| Formula | System | Functional | Remark | Segregation energy relative to the equivalent site in bulk CuAl2 (negative if bound), most stable site [eV] |
|---|---|---|---|---|
| interstitial H at the (112)[1-10] symmetric tilt grain boundary in θ-CuAl2 | 1.21 solute atoms per nm² | RPBE | not checked against measurements; may include another fault beside the boundary; a lower structure may exist | -0.05 |